First-principles data

Calculations on a Zn atom (neighbours O at 2.00, 2.01 and 2.02 Å; H at 1.68 Å; nearest metal Zn at 3.05 Å; 1.68 Å from the defect) at two interstitial H from a split H2 (charge 0; as one H on metal and a hydroxyl; the metals nearest to either H are Zn at 1.7 Å, In at 2.1 Å, Zn at 2.5 Å, Zn at 2.5 Å and In at 2.7 Å) in a-InGaZnO<sub>4</sub> (cooling rate 270 K/ps) with LAK ΔSCF on r2SCAN geometries (remark: not checked against measurements; a learned potential made the glass) yield a core-level Zn 2p binding-energy shift (relative to its element's mean in the defect-free film) of 0.09 eV.
Calculations on a Zn atom (with a share of the trapped electrons; neighbours O at 1.91, 2.01 and 2.07 Å; nearest metal In at 2.54 Å; 3.07 Å from the defect) at interstitial H (charge -1; as a hydroxyl; nearest metals Zn at 2.3 Å, Zn at 2.4 Å, Zn at 2.5 Å, Zn at 2.6 Å and In at 2.8 Å) in amorphous phase of In-Ga-Zn-O with 2:1:3 cation stoichiometry with HSE06 ΔSCF on r2SCAN geometries (remark: not checked against measurements; a learned potential made the glass; metals trap two of the electrons, and in HSE06 such forms are almost never as stable as charge +1; includes a lasting rearrangement of the glass; without the cell's charged background, about 0.2 eV higher per unit of positive charge) yield a core-level Zn 2p binding-energy shift (relative to its element's mean in the defect-free film) of -0.07 eV.
With LAK ΔSCF on r2SCAN geometries, we obtain for a Zn atom (neighbours O at 1.93, 1.99, 2.01 and 2.05 Å; nearest metal Zn at 3.16 Å; 2.34 Å from the defect) at interstitial H (charge +1; as a hydroxyl; nearest metals Zn at 2.3 Å, Ga at 2.6 Å, Ga at 2.6 Å, Zn at 2.6 Å and Zn at 2.7 Å) in a-Ga-Zn-O (cation ratio Ga:Zn = 1:1) (remark: not checked against measurements; a learned potential made the glass; without the cell's charged background, about 0.2 eV higher per unit of positive charge) a core-level Zn 2p binding-energy shift (relative to its element's mean in the defect-free film) of 0.73 eV.
With LAK ΔSCF on r2SCAN geometries, we obtain for a Zn atom (neighbours O at 1.93, 2.00 and 2.11 Å; H at 1.59 Å; nearest metal Zn at 2.68 Å; 1.59 Å from the defect) at interstitial H (charge -1; as H on metal; nearest metals Zn at 1.6 Å, Zn at 1.9 Å, In at 2.2 Å, Zn at 3.0 Å and In at 3.4 Å) in a-In-Zn-O (cation ratio In:Zn = 1:2) (remark: not checked against measurements; a learned potential made the glass; usually not the lowest form at this charge; without the cell's charged background, about 0.2 eV higher per unit of positive charge) a core-level Zn 2p binding-energy shift (relative to its element's mean in the defect-free film) of 0.45 eV.
Calculations on a Zn atom (with a share of the trapped electrons; neighbours O at 1.90, 1.97 and 2.20 Å; nearest metal Zn at 2.37 Å; 2.38 Å from the defect) at interstitial H (charge -1; as a hydroxyl; nearest metals Zn at 2.4 Å, Zn at 2.4 Å, Ga at 2.5 Å, Zn at 2.9 Å and Zn at 3.1 Å) in a-Ga-Zn-O (cation ratio Ga:Zn = 1:2) with r2SCAN ΔSCF (remark: not checked against measurements; a learned potential made the glass; metals trap two of the electrons, and in HSE06 such forms are almost never as stable as charge +1; includes a lasting rearrangement of the glass; without the cell's charged background, about 0.2 eV higher per unit of positive charge) yield a core-level Zn 2p binding-energy shift (relative to its element's mean in the defect-free film) of -0.12 eV.
Calculations on a Zn atom (neighbours O at 1.94, 1.95, 1.98 and 2.08 Å; nearest metal Zn at 2.69 Å) in amorphous In-Zn oxide (In:Zn = 1:5) (defect-free, quenched sample 3) with HSE06 ΔSCF on r2SCAN geometries (remark: not checked against measurements; a learned potential made the glass) yield a core-level Zn 2p binding-energy shift (relative to its element's mean in the defect-free film) of 0.15 eV.
Calculations on a Zn atom (neighbours O at 1.85, 1.88, 2.13 and 2.25 Å; nearest metal Ga at 3.03 Å; 2.21 Å from the defect) at an O vacancy (charge +2; the missing O was bonded to 2 Ga and 2 Zn; nearest metals Ga at 2.1 Å, Zn at 2.2 Å, Zn at 2.5 Å, Ga at 2.6 Å and Ga at 3.4 Å) in amorphous In-Ga-Zn oxide (In:Ga:Zn = 1:2:1) with r2SCAN ΔSCF (remark: not checked against measurements; a learned potential made the glass; without the cell's charged background, about 0.2 eV higher per unit of positive charge) yield a core-level Zn 2p binding-energy shift (relative to its element's mean in the defect-free film) of 0.66 eV.